crystal & space group & system & method & average nearest-neighbor distance [Å] & geometric slab thickness excluding atomic radii [Å] & shortest interatomic contact [Å] \\
\hline
alpha-Zr (0001) surface & No. 194 & 10.2 Å thick film & PBEsol & 3.028 & 7.462 & 3.028 \\